Task: estimate the DFT (r2SCAN) result for the (21-30) surface of W5B4C3 (P-6m2).
Answer: E_surf 3.95 J m⁻²

Q: What does DFT (r2SCAN) give for Sc3SiSe2 (Immm)?
A: The ΔH_f is -1.54 eV atom⁻¹.

Q: What does DFT (r2SCAN) give for Ca10Se3F16 (Pmm2)?
A: The bulk modulus B_0 is 73 GPa.

Task: estimate the r²SCAN+rVV10 result for ZnN2O2F4 (Pmmn).
Answer: mean atomic volume 11.6 Å^3/atom